Computed values

Formula  Symmetry  System  Theory  Remark  Result  experimental value
HfTi5C3N3  Cm  -  GFN1-xTB (tight binding)  -  volume 9.8 Å³/atom  -
Al5PAs4  I-4  -1.5% biaxial strain in the (001) plane  PET-OMat-S+D3(BJ) (machine-learned potential)  without LO-TO splitting  maximum zone-center phonon frequency (no LO-TO splitting) 426 cm⁻¹  -
ZnO  F-43m  -  revPBE+D3(BJ)  -  bulk modulus B 134 GPa  ZnO (wurtzite, P63mc): bulk modulus 142.56 GPa (single crystal, 298 K, adiabatic, Hill average, ultrasonic pulse)
ordered Cd$_{0.5}$Hg$_{0.5}$S$_{0.5}$Se$_{0.5}$  P3m1, No. 156  -  Stillinger-Weber (force field)  without LO-TO splitting  maximum zone-center phonon frequency (no LO-TO splitting) 357 cm⁻¹  -
ZrNBr  -  sheet  WC  -  computed energy gap 1.77 eV  -
TiAgCo$_{2}$  P$\bar{6}$m2, No. 187  -  SevenNet-0 (machine-learned potential)  without LO-TO splitting  maximum zone-center phonon frequency (no LO-TO splitting) 297 cm⁻¹  -
ZrS3  P21/m  on the lattice of ZrSe3  rev-vdW-DF2  -  computed energy gap 1.26 eV  unstrained ZrS3 (monoclinic, P21/m): optical gap 2.17 eV (single crystal, optical transmission)
ReTi$_{3}$S$_{8}$  P$\bar{6}$m2, No. 187  under 0.5 GPa  GGA-PBE  doubtful  density of states within about 0.4 eV of the Fermi energy 0.415 states/eV per atom  -
SiC (silicon carbide)  P$\bar{6}$m2, No. 187  -  r²SCAN  doubtful: it includes the strain energy of another functional's geometry  enthalpy of formation 1.12 eV atom⁻¹  SiC (cubic, beta, F-43m): formation enthalpy -65.3 kJ/mol (298.15 K)
NiMg$_{3}$C$_{4}$  Immm, No. 71  -  PET-OMat-S (machine-learned potential)  -  enthalpy of formation 0.16 eV atom⁻¹  -
ordered Cd$_{0.5}$Hg$_{0.5}$Se  R3m, No. 160  -2% isotropic strain within the (0001) plane  r²SCAN  -  E$_{strain}$ 6.456 meV per atom; mean in-plane normal stress in the tension-positive convention -1.698 GPa  -
ordered Zr$_{0.5}$Hf$_{0.5}$Si  P2$_{1}$/m, No. 11  -  r²SCAN  -  density of states within about 0.2 eV of the Fermi energy 0.221 states/eV per atom  -
hcp aluminum  -  -1% isotropic strain within the (0001) plane  r²SCAN  -  density of states within about 0.2 eV of the Fermi energy 0.383 states/eV per atom; Fermi velocity averaged over the Fermi surface 15.19 10⁵ m/s  -
TaS  Pnma  -  MS2  doubtful: it includes the strain energy of another functional's geometry  enthalpy of formation -0.72 eV atom⁻¹  -
LiCrRu2  Fm-3m  +1% biaxial strain in the (001) plane, other dimensions held  PET-MAD-S 1.6 (machine-learned potential)  without LO-TO splitting  maximum zone-center phonon frequency (no LO-TO splitting) 499 cm⁻¹  -
NbFeSe$_{4}$  P$\bar{6}$m2, No. 187  -  rev-vdW-DF2  -  ρ 6.343 g/cc; mean nearest-neighbour distance 2.509 angstrom; lattice constant a 3.389 angstrom; lattice parameter c 12.23 angstrom; ⟨d$_{NN}$⟩ (Nb site, 6-fold coordination) 2.594 angstrom  -